At the r2SCAN+rVV10 level, P63/mmc Re(0001) on Pnma Sr3SiO(100) (remark: this method failed a lab check: work of separation) shows an interfacial work of separation of 1.69 J/m2.
At the r2SCAN+rVV10 level, rhombohedral MgTiO3(01-12) with an orthorhombic Gd3NbO7(010) overlayer shows an interfacial work of separation of 1.39 J/m2, a shortest nearest-neighbour distance across the interface of 1.77 Å and an interface dipole (ID) of 0.584 eV.
At the r2SCAN+rVV10 level, tetragonal LaCuOSe(100) with a Mn5Si3-type Y5Si3(10-10) overlayer (remark: this method failed a lab check: work of separation) shows an interfacial work of separation of 1.91 J/m2.
At the r2SCAN+rVV10 level, orthorhombic GaO2H(100) with a tetragonal MgF2(100) overlayer shows an interfacial work of separation of 1.58 J/m2, a shortest nearest-neighbour distance across the interface of 2.05 Å and an interface dipole (ID) of 0.437 eV.
At the r2SCAN+rVV10 level, Im-3m Fe(110) on I4/mcm Co2B(211) shows an interfacial work of separation of 5.31 J/m2, a shortest nearest-neighbour distance across the interface of 1.97 Å and a work function of Fe minus that of Co2B of -0.0515 eV.
According to r2SCAN+rVV10, cubic InP(110) with a t-HfO2(100) overlayer has an interfacial work of separation of 0.738 J/m2, a shortest nearest-neighbour distance across the interface of 2.07 Å and an interface dipole (ID) of -1.57 eV.
At the r2SCAN+rVV10 level, orthorhombic CdP2(100) with a cubic Cu3Au(100) overlayer (remark: this method failed a lab check: work of separation) shows an interfacial work of separation of 1.79 J/m2.
According to r2SCAN+rVV10, hexagonal MoTe2(0001) with a rhombohedral CuGaO2(01-12) overlayer has an interfacial work of separation of 0.530 J/m2, a shortest nearest-neighbour distance across the interface of 3.14 Å and an interface dipole (ID) of 0.251 eV.
According to r2SCAN+rVV10, orthorhombic ScAlN2(100) [wurtzite (11-20)] with a face-centered cubic Au(111) overlayer (remark: this method failed a lab check: work of separation) has an interfacial work of separation of 1.58 J/m2.
At the r2SCAN+rVV10 level, tetragonal AgGaSe2(101) with a cubic CoSi2(110) overlayer (remark: this method failed a lab check: work of separation) shows an interfacial work of separation of 1.29 J/m2.
According to r2SCAN+rVV10, V(110) on Ti-ended Ti2AlN(0001) (211 MAX structure) has an interfacial work of separation of 5.04 J/m2, a W_adh (upper limit 2 × metal surface energy) of 5.04 J/m2, an equilibrium contact angle of 43.7 deg and an interfacial separation of 2.33 Å.
According to r2SCAN+rVV10, cubic Mo3Si(100) with a TiSi2(111) (Fddd) overlayer has an interfacial work of separation of 4.06 J/m2, a shortest nearest-neighbour distance across the interface of 2.36 Å and a work function of TiSi2 minus that of Mo3Si of 0.488 eV.